{"compound": "4H-SiC", "system": "point defect Hf_C, 4H, 1×10²⁰ cm⁻³ of neutral Hf_C(h), relaxed off-center, Hf_i–V_C-like", "method": "PBEsol (partly with r2SCAN force constants) + T-matrix and Boltzmann transport", "remark": "the same calculation in r2SCAN missed its lab check; from a small supercell, whose images affect the defect strongly; rough, as it relaxed to another structure than r2SCAN's; that move may be an artifact of one k-point; rough, as its distortion may be an artifact of one k-point", "phonon thermal conductivity normal to the c-axis at 300 K [W/(m·K)]": 78.0, "lattice thermal conductivity along the c axis at 300 K [W/(m·K)]": 75.2}
{"compound": "beta-Ga2O3", "system": "point defect Cu_i, charge state +1, free-carrier scattering neglected, directionally averaged", "method": "HSE06 (partly with r2SCAN force constants) + T-matrix and Boltzmann transport", "remark": "the same calculation in r2SCAN missed its lab check on dopants that give free carriers; the defect's scattering is probably a little low", "κL at 300 K with 1 × 10¹⁷ defects/cm³ [W/(m·K)]": 16.2, "lattice thermal conductivity κL (300 K, 1e18 defects/cm³) [W/(m·K)]": 16.2, "lattice heat conductivity for 1 × 10¹⁹ defects per cubic centimeter at 300 K [W/(m·K)]": 15.9, "lattice thermal conductivity (LTC) with 1 × 10^20 defects/cm^3 at T = 300 K [W/(m·K)]": 13.8, "κ_lat(300 K) at a defect concentration of 1×10²¹ cm⁻³ [W/(m·K)]": 8.17}
{"compound": "cubic AlP", "system": "point defect In_Al, charge q = 0, n_def = 1×10²⁰ cm⁻³", "method": "PBEsol (partly with r2SCAN force constants) + T-matrix and Boltzmann transport", "remark": "the same calculation in r2SCAN missed its lab check", "κL (300 K, boundary MFP 20 nm) [W/(m·K)]": 9.75, "κL (300 K, boundary MFP 100 nm) [W/(m·K)]": 18.6, "κL (300 K, boundary MFP 1000 nm) [W/(m·K)]": 28.3}
{"compound": "zinc-blende GaP", "space_group": "F-43m", "system": "interstitial O, neutral, 1e20 defects/cm³", "method": "HSE06 (partly with r2SCAN force constants) + T-matrix and Boltzmann transport", "remark": "the same calculation in r2SCAN missed its lab check; rough, as an atom is too loosely held to be harmonic", "κL (300 K, boundary MFP 20 nm) [W/(m·K)]": 6.88, "κL (300 K, boundary MFP 100 nm) [W/(m·K)]": 15.4, "κL (300 K, boundary MFP 1000 nm) [W/(m·K)]": 30.4}
{"compound": "GaAs", "system": "point defect Sn_Ga, charge state +1, free-carrier scattering neglected", "method": "HSE06 (partly with r2SCAN force constants) + T-matrix and Boltzmann transport", "remark": "the same calculation in r2SCAN missed its lab check on dopants that give free carriers; the defect's scattering is probably a little low", "κL at 300 K with 1 × 10¹⁷ defects/cm³ [W/(m·K)]": 46.2, "lattice thermal conductivity κL (300 K, 1e18 defects/cm³) [W/(m·K)]": 46.1, "lattice heat conductivity for 1 × 10¹⁹ defects per cubic centimeter at 300 K [W/(m·K)]": 44.9, "lattice thermal conductivity (LTC) with 1 × 10^20 defects/cm^3 at T = 300 K [W/(m·K)]": 37.3, "κ_lat(300 K) at a defect concentration of 1×10²¹ cm⁻³ [W/(m·K)]": 20.3}
{"compound": "ZnInGaO4", "space_group": "R3m", "system": "point defect H_i, ordered cell, defect charge +1, defect density 1e20 cm⁻³, scattering by free carriers not included", "method": "r2SCAN + T-matrix and Boltzmann transport", "remark": "this method missed its lab check on dopants that give free carriers; the defect's scattering is probably a little low; the real, disordered material conducts heat much less well; rough, as an atom is too loosely held to be harmonic", "phonon thermal conductivity normal to the c-axis at 300 K [W/(m·K)]": 20.4, "lattice thermal conductivity along the c axis at 300 K [W/(m·K)]": 15.6}
{"compound": "Si", "system": "point defect Mn_Si, neutral defect with 3 unpaired electrons", "method": "PBEsol (partly with r2SCAN force constants) + T-matrix and Boltzmann transport", "remark": "the same calculation in r2SCAN missed its lab check; leaves out scattering by the defect's spin or reorientation; rough, as its electronic state depends on the k-points; rough, as an atom is too loosely held to be harmonic", "κL at 300 K with 1 × 10¹⁷ defects/cm³ [W/(m·K)]": 124, "lattice thermal conductivity κL (300 K, 1e18 defects/cm³) [W/(m·K)]": 106, "lattice heat conductivity for 1 × 10¹⁹ defects per cubic centimeter at 300 K [W/(m·K)]": 70.4, "lattice thermal conductivity (LTC) with 1 × 10^20 defects/cm^3 at T = 300 K [W/(m·K)]": 27.5}
{"compound": "wurtzite GaN", "space_group": "P63mc", "system": "Au on Ga's site, charge +1, 3 unpaired electrons, no free-carrier scattering, 1e20 defects/cm³, averaged over directions", "method": "r2SCAN + T-matrix and Boltzmann transport", "remark": "this method missed its lab check on dopants that give free carriers; leaves out scattering by the defect's spin or reorientation", "lattice thermal conductivity κL at 300 K in the mass-only approximation for defect scattering [W/(m·K)]": 109}